Computed values

DFT-PBEsol run on β-Ga2O3 (C2/m), Hg substituting for Ga (4-fold site), 25% Hg finished: net spin magnetic moment per cell = 0.996 Bohr magnetons, maximum spin magnetic moment on a single atom = 0.406 Bohr magnetons
PBE+D3(BJ) run on MoNbS2Se2 (P3m1), neutral S vacancy (next to 3 Mo), 24-atom cell finished: average displacement of first-nearest-neighbor atoms away from the defect site = -0.013 Å, maximum host-atom displacement = 0.061 Å
DFT-r2SCAN run on Ge₃Si₂C (010) (Cm), 3.6 Å thick finished: electron affinity χ = 4.21 eV
WC run on HfNiSi₂ (hafnium nickel silicide) (Pmn2₁) finished: DOS within ~0.2 eV of EF = 0.294 states/eV per atom
DFT-PBEsol run on Mg3Zn3Te2Se4 (Cm) finished: density = 4.435 g cm⁻³, average nearest-neighbor distance ⟨dNN⟩ = 2.514 Å, lattice constant a = 7.250 Å, lattice constant b = 12.58 Å, c-axis lattice parameter = 6.898 Å, lattice angle β of the conventional cell = 90.03 °
PBE0@PBE run on MgSn₂O₃ (magnesium tin oxide) (P2₁/m), (010) facet, 4.0 Å thick finished: theoretical minimum direct energy gap = 3.704 eV
DFT-PBEsol run on ordered Ta₀.₃₇₅Nb₀.₆₂₅N (Pm) finished: DOS within ~0.4 eV of EF = 0.191 states/eV per atom
DFT-PBE run on ordered Ga₀.₅Al₁.₅O₃ (R3), Hg dopant on a Ga site, 1-in-4 replacement finished: net spin magnetic moment per cell = 0.999 Bohr magnetons, maximum spin magnetic moment on a single atom = 0.177 Bohr magnetons
DFT-PBEsol run on VMoCo₂Si₂ (vanadium molybdenum cobalt silicide) (Pmn2₁), (100) facet, 5.3 Å thick finished: theoretical energy band gap = 0.00 eV
DFT-PBE run on HfWN₂ (hafnium tungsten nitride) (P6̄m2) finished: DOS within ~0.4 eV of EF = 0.305 states/eV per atom
DFT-r2SCAN run on Sc₂InGaO₆ (scandium indium gallium oxide) (R3), neutral vacancy on the Sc sublattice (site 1 of 2), periodic cell with 40 atoms finished: net spin magnetic moment per cell = 3 Bohr magnetons, maximum spin magnetic moment on a single atom = 0.664 Bohr magnetons
MACE-MPA-0 (machine-learned potential) run on TaNbAsP (Imm2), neutral vacancy on the Ta sublattice, 36-site supercell, all Δμ = 0 relative to the elemental phases finished: formation energy E_f = 2.31 eV